## MgVPd2 [P4/mmm, No. 123]
r²SCAN results
atomic volume: 14.7 Å^3/atom

## BaCa3Se4 [P4/mmm]
SG4 results
θ_D^el: 283.1 K

## BaCaPdO4 [P2/m, No. 10]
MACE-MPA-0 (machine-learned potential) results
G_H: 38.95 GPa
E_VRH: 100.2 GPa
highest zone-center phonon frequency of the computed cell: 466.2 cm⁻¹
excess enthalpy over a mechanical mixture of Cmmm Ba2PdO4 and Cmmm Ca2PdO4: 5.001 meV per atom
Poisson's ratio (Voigt–Reuss–Hill average): 0.286
aggregate compressional wave velocity V_P: 5.184 km s⁻¹

## α-PbBiVO5, [001] axis strained uniaxially by -1.5%
LDA results
calculated lowest direct band-gap energy E_dir: 2.781 eV

## InGaAl3N5 [R3m, No. 160]
PBEsol results
hole effective mass (harmonic mean over directions): 0.652 m_0
G_H: 93.56 GPa
E_VRH: 239.3 GPa
c11: 329.6 GPa
c12: 110.2 GPa

## La2Fe2Al2C [C2/m, No. 12]
HSE06 results
bulk modulus B: 74 GPa

## ZrTa2C [Cmmm, No. 65], +2% equibiaxial strain in (001), other strain components zero
PBEsol results
calculated energy gap: 0.00 eV

## FrCsPb2F6 [Fm-3m, No. 225]
PBEsol+SOC results
remark: doubtful: it includes the strain energy of another functional's geometry
enthalpy of formation: -2.48 eV per atom